Task: estimate the r²SCAN+rVV10 result for a surface Al atom (bonded to 3 O, and to O of the adsorbate; 0.2 Å above the adsorbate-free surface's top heavy atom; one of 3 alike) beside intact adsorbed dicobalt hexacarbonyl tert-butylacetylene on bare alpha-Al$_{2}$O$_{3}$ (0001) (coverage 0.73 per nm²) (remark: a bond of the surface opens).
Answer: smallest bond length d(Al–O) 1.70 Å, longest Al–O bond length 1.71 Å and Al(surface)-O(adsorbate) bond distance 2.04 Å